Calculated properties

When an In atom (with a share of the trapped electrons; neighbours O at 2.11, 2.14, 2.21, 2.24 and 2.34 Å; nearest metal In at 3.03 Å; 4.46 Å from the defect) at interstitial H (charge -1; as a hydroxyl; nearest metals Ga at 2.4 Å, In at 2.8 Å, In at 2.8 Å, Ga at 2.9 Å and Zn at 2.9 Å) in InGaZnO₄ (amorphous, low density, 5.53 g/cm³) is calculated with HSE06 ΔSCF on r2SCAN geometries (remark: not checked against measurements; a learned potential made the glass; it may ionize in a larger cell; metals trap two of the electrons, and in HSE06 such forms are almost never as stable as charge +1; includes a lasting rearrangement of the glass; without the cell's charged background, about 0.2 eV higher per unit of positive charge), the core-level In 3d binding-energy shift (relative to its element's mean in the defect-free film) is -0.22 eV.